First-principles data

PdUAs2 (No. 129) by DFT (r2SCAN) → magnetisation 0.25 T, spin polarisation at Fermi level 54 %